First-principles data

1. LaSc3Al8 in R3m: r2SCAN density of states at the Fermi level 0.58 per eV per atom
2. Ba3AcInS6 in R-3c: r2SCAN+rVV10 distance between the nearest indium and sulfur atoms 2.66 Å, distance between the nearest actinium and sulfur atoms 2.96 Å, distance between the nearest barium and sulfur atoms 3.21 Å
3. Ag3AuSeS in I213: r2SCAN + SOC valence-band spin-splitting energy 19 meV, conduction-band spin splitting Δ_c 0.00 meV, conduction-band spin-splitting coefficient α 0.07 eV Å
4. PuNi2Si2 in I4/mmm: r2SCAN mean Bader effective charge Q_B of Pu 1.42 e, mean Bader effective charge Q_B of Ni -0.55 e, mean Bader effective charge Q_B of Si -0.16 e